Computed values

1. MgHf2O5 in Cmcm, (001) surface, 15.5 Å film: MACE-MPA-0 (machine-learned potential) surface energy 1.62 J m⁻²
2. tetragonal PdO in P42/mmc, neutral Li in an interstitial position, supercell size: 32 atoms: HSE06 computed maximum bandgap in the neighbourhood of the Fermi energy 0.725 eV, computed ε(lowest unoccupied) − ε(highest occupied) 0.000 eV; vs lab value: undoped PdO (P42/mmc): optical gap = 0.6 eV (298 K, diffuse reflectance)
3. MgLa2HfO6, (11-20) film, around 11 angstroms thick, outermost oxygen swapped out for sulfur: HSE06 IP 7.71 eV
4. TiNi6Ge in P4/mmm, neutral Ge-on-Ti antisite, supercell size: 32 atoms: LDA mean density of states in a window of roughly ±0.4 eV centred on EF 0.662 states/eV per atom
5. BaPtZn in P-6m2, (11-20) facet, slab thickness = 13.2 Å: r2SCAN mean nearest-neighbour (NN) spacing 2.763 angstrom, slab thickness between the outermost nuclei 11.08 angstrom, shortest nearest-neighbor distance 2.455 angstrom
6. Pt5Ag in P4/mmm: HSE06 mean density of states in a window of roughly ±0.2 eV centred on EF 1.012 states/eV per atom
7. Sr3TiAl2O9 in P-3m1: WC (remark: doubtful: the average over energy may be far from the value at the Fermi level itself, and can even change the other way) mean density of states in a window of roughly ±0.4 eV centred on EF 0.545 states/eV per atom
8. ScTiO in P4/nmm: r2SCAN mean density of states in a window of roughly ±0.4 eV centred on EF 0.776 states/eV per atom
9. LaZnPS in R-3m, (11-20) facet, slab thickness = 8.6 Å: r2SCAN electron affinity 2.61 eV
10. Be3Nb in R-3m, neutral Be vacancy (site 3 of 3), 48-atom cell, Nb-rich: PET-MAD-S 1.6 (machine-learned potential) defect formation energy 1.93 eV
11. Mo5Ag in P2/m, (100) facet, slab thickness = 10.7 Å: r²SCAN+SOC (remark: doubtful: it includes the strain energy of another functional's geometry) surface energy 2.84 J m⁻²
12. In3Ga4PAs6 in Cm, Ge at the As position (site 5 of 6), doped with 16.7% germanium: r2SCAN computed ε(lowest unoccupied) − ε(highest occupied) 0.000 eV
13. Zr2CoNi in P21/m: PBEsol mean density of states in a window of roughly ±0.2 eV centred on EF 0.838 states/eV per atom, G_Hill 37.06 GPa, Hill-averaged Young's modulus 102.9 GPa, Hill-averaged Poisson ratio 0.389, speed of sound (longitudinal, polycrystalline) 5.096 km/s, transverse acoustic velocity vT in polycrystalline form 2.173 km/s
14. Bi2Sb4S4Te5, Ge at the Bi position (next to 2 S and 4 Te) in a sheet, 1 out of 4: HISS (remark: doubtful) net μ_spin per cell 1 μB
15. K5HBr4 in I4/mmm: revPBE0 computed maximum bandgap in the neighbourhood of the Fermi energy 5.088 eV, computed ε(lowest unoccupied) − ε(highest occupied) 5.088 eV
16. TaSn2S4Se2 in C2/m: r²SCAN+D3(BJ) mean density of states in a window of roughly ±0.2 eV centred on EF 0.197 states/eV per atom